Formula; System; Method; Remark; Separation of the chromium atom from its closest neighbor [Å]
amorphous Si3N4 with one added Cr atom; net charge +2, mean of per-cell minimum-energy sites; DFT (r2SCAN); "this method missed its lab check; a learned potential made the glass; the guest binds to a flaw of the glass in some cells"; 1.98